First-principles data

formula	space group	system	experimental value	method	result
SrPdSi	P2₁3, #198	-	-	DFT (PBE)	theoretical density 5.22 g cm⁻³; formation energy ΔE_cp relative to the most competing phases -69 meV atom⁻¹; crystal binding energy relative to isolated atoms 4.05 eV atom⁻¹; total DOS at the Fermi energy 0.22 per eV per atom
SbTe₂	C2/m, #12	-	-	r2SCAN+rVV10	theoretical density 6.28 g cm⁻³; crystal binding energy relative to isolated atoms 2.67 eV atom⁻¹; total DOS at the Fermi energy 0.143 per eV per atom
CuGa₂Se₄	P4̄2m, #111	-	-	DFT (r2SCAN)	theoretical density 5.27 g cm⁻³; formation energy ΔE_cp relative to the most competing phases 38 meV atom⁻¹; crystal binding energy relative to isolated atoms 3.35 eV atom⁻¹; total DOS at the Fermi energy 0.60 per eV per atom
Np2Se3S2	P42/mcm	-	-	DFT (r2SCAN)	theoretical density 8.24 g cm⁻³; formation energy ΔE_cp relative to the most competing phases 85 meV atom⁻¹; crystal binding energy relative to isolated atoms 4.65 eV atom⁻¹; total DOS at the Fermi energy 0.33 per eV per atom
IrCd2	P4/mmm	-	-	DFT (r2SCAN)	theoretical density 11.02 g cm⁻³; total DOS at the Fermi energy 0.37 per eV per atom
LiWS₂	P1̄, #2	treated as non-magnetic	-	DFT (r2SCAN)	theoretical density 6.77 g cm⁻³; crystal binding energy relative to isolated atoms 4.83 eV atom⁻¹
Na₃GdF₆	P2₁/m, #11	-	-	r2SCAN+rVV10	theoretical density 4.45 g cm⁻³; formation energy ΔE_cp relative to the most competing phases 63 meV atom⁻¹; crystal binding energy relative to isolated atoms 4.83 eV atom⁻¹
LaMgBeH₇	P2₁2₁2₁, #19	-	-	DFT (r2SCAN)	theoretical density 3.28 g cm⁻³; formation energy ΔE_cp relative to the most competing phases 40 meV atom⁻¹; crystal binding energy relative to isolated atoms 2.92 eV atom⁻¹
Tl₂Ta₄O₁₁	R32, #155	treated as non-magnetic	-	DFT (PBE)	theoretical density 9.81 g cm⁻³; crystal binding energy relative to isolated atoms 6.63 eV atom⁻¹
wakefieldite (yttrium orthovanadate)	-	-	density = 4.22 g/cm³ (298 K)	r2SCAN+D3	theoretical density 4.27 g cm⁻³; formation energy ΔE_cp relative to the most competing phases -199 meV atom⁻¹
Ca2PbO4	Pbam	-	-	r2SCAN+rVV10	theoretical density 6.11 g cm⁻³; formation energy ΔE_cp relative to the most competing phases -46 meV atom⁻¹; crystal binding energy relative to isolated atoms 5.13 eV atom⁻¹
TlGaF₄	I4/mcm, #140	-	-	r2SCAN+rVV10	theoretical density 6.74 g cm⁻³; formation energy ΔE_cp relative to the most competing phases 12 meV atom⁻¹; crystal binding energy relative to isolated atoms 4.14 eV atom⁻¹